Formula & Symmetry & Case & Theory & Remark & Result \\
\hline
BN(C(CH3)(NCH3))(CH3)* → Me-amd* + B* on Ru(10-15) & - & Me-amd: N,N'-dimethylacetamidinate & optB88-vdW//rev-vdW-DF2 & not checked against measurements & surface reaction energy ΔE, each adsorbate in its own cell 0.09 eV \\
cuprite (red copper oxide) & - & strontium substitutional on copper & DD-RSH-CAM & - & r_min(Sr–O), charge state q = +1 2.32 angstrom; Sr off-site displacement, q = +1 0.92 angstrom; r_min(Sr–O), charge state q = 0 2.31 angstrom; Sr off-site displacement, q = 0 0.84 angstrom \\
Al2O3 on (0001) 4H-SiC & - & O atom (bonded to 1 Si at 1.67 Å and 2 Al at 1.93 to 2.08 Å; 0.8 Å into the amorphous Al2O3 from the interface at the Si face (0001) of 4H-SiC) in a stack & HSE06 hybrid DFT & one small model of the interface & ground-state IAO charge of O -0.85 e \\
bcc W Σ9(114)[1-10] symmetric tilt grain boundary containing interstitial C & - & C boundary coverage Γ = 1/(0.21 nm²), extension normal to the boundary at 0 K with the in-plane lattice clamped, bicrystal with 34 sites, least width 4.5 Å and 13 Å between adjacent boundaries & RPBE & not checked against measurements & theoretical tensile strength change compared with the solute-free boundary 21.6 % \\
reaction Ti(N(CH3)2)CpN* + H* → TiCpN* + HN(CH3)2* on N/Ti-terminated TiN(100) & - & - & RPBE//rev-vdW-DF2 & the saddle is only one stage's, and another may be higher; DFT didn't follow the whole path & reaction barrier referenced to the separately adsorbed reactants 0.83 eV \\
H-terminated Si(111) with one H per top-layer Si atom & - & etch step (*Si)2SiF2 + HF(g) + HF(g) → (*Si)SiF3 + *SiH + HF(g) (HF breaking the Si-Si back bond, with a second HF as the proton's relay; once the site has reacted with 1 HF), cell area 1.15 nm² & rev-vdW-DF2//r²SCAN+rVV10 & not checked against measurements & ΔE_co-ads of the two molecules prior to reaction (negative means binding) -0.67 eV; energy of reaction between the separated reactants and the separated products -1.07 eV; final-state energy before desorption, relative to the separated reactants -1.28 eV; reaction energy of the product desorption step 0.21 eV \\
magnesium- and zirconium-codoped wurtzite AlN, with 8.33% and 8.33% of cation sites occupied, respectively & - & (0001) film, +1% biaxial strain, one Al40Mg4Zr4N48 SQS & r²SCAN+rVV10 & not checked against measurements & lattice parameter a 3.206 angstrom; lattice constant c 4.965 angstrom \\
4H-carborundum & - & carbon self-interstitial, ground-state configuration in each charge state & HSE06 hybrid DFT & the spin is unsure; not checked against measurements & lowest principal elastic dipole moment at charge 0 (positive sign: defect expands the lattice) 11.3 eV; P_2 (q = 0), elastic dipole tensor eigenvalue with P_1 ≤ P_2 ≤ P_3 (positive for expansion) 13.6 eV; P_1 in the 0 charge state (elastic dipole principal values ordered P_1 ≥ P_2 ≥ P_3, positive for dilatation of the crystal) 32.2 eV \\
gaseous LaBr2 & - & - & PBE0-D3(BJ) & - & d_La-Br (central atom-ligand bond) 2.700 angstrom; central La atomic charge from intrinsic atomic orbitals 0.67 e; QTAIM charge on the central La 1.36 e \\
the aqueous cleavage of the Sn-O bond of Sn(OH)3-OGa(OH)2(H2O) (a cluster model of an oxide of In, Ga, Zn or Sn, such as IGZO or ITO) by H3PO4 & - & 3 further explicit waters, etchant at 1 mol/L, a path on which the metal first binds the new group & PBE0-D3(BJ)/SMD//B3LYP-D4 & this method missed its lab check; in ωB97M-V/SMD it lies below a neighboring minimum, so is no barrier from that side; includes the metal's uptake of water; the metal may hold too few waters; forms with a further bridge, which can be much lower, were left out & Gibbs free energy of the fourth transition state (Sn-O bond cleavage) relative to the separated reactants at 25 °C -44.1 kJ/mol \\
wurtzite gallium mononitride & - & rhodium substitutional on gallium & r²SCAN with HSE06 band edges & - & q_max (stable charge states) 2 e; lowest value of q among the stable charge states -1 e \\
Ir & Fm-3m & free-standing 0.68 nm thick (110) film, 5 atomic layers, with 9.5 Cl atoms/nm² adsorbed in an ordered layer on the top face & PBEsol on rescaled r²SCAN geometries & this method missed its lab check on elements' work functions & mean work function φ (upper and lower surfaces) 5.48 eV \\
substitutional nitrogen pair on neighboring S sites in opposite sublayers of substrate-free monolayer MoS2 (2H phase) & - & - & rev-vdW-DF2 & not checked against measurements & E_b for neutral pair from neutral constituents (> 0 is attractive) 0.26 eV \\
homogeneous gas reaction in which SiH(CH3)3 and SiH2Cl2 swap ligands to yield SiCl(CH3)3 and SiH3Cl & - & - & ωB97X-D3(BJ) & - & Si–Cl internuclear separation for the new bond in the first-listed product 2.08 angstrom; Mayer bond order of the new Si-Cl bond in the first product 1.09; Hirshfeld partial charge on the Si atom of the first product 0.39 e; length of the newly formed Si–H bond in the second product 1.48 angstrom; Mayer bond order of the second product's new silicon–hydrogen bond 0.95; Hirshfeld charge at the Si center of the second product 0.34 e \\
isolated Mn⁰–Os⁰ atom pair & - & lowest state found, referenced to the free atoms & scalar-relativistic CCSD(T) & not checked against measurements; lacks spin-orbit coupling, which matters here & V(r = 1 Å) 133.8 eV; V(r = 1.1 Å) 79.02 eV; V(r = 1.2 Å) 45.97 eV; V(r = 1.3 Å) 26.23 eV; V(r = 1.4 Å) 14.67 eV; V(r = 1.8 Å) 1.166 eV \\
gas-phase dissociative ionization e⁻ + GeCl3(OPh) → GeCl2(OPh) + Cl⁺ + 2 e⁻ & - & - & PBE0-D3(BJ)//ωB97X-D3(BJ) & not checked against measurements & minimum energy thermochemically required for the reaction at 0 K 16.75 eV \\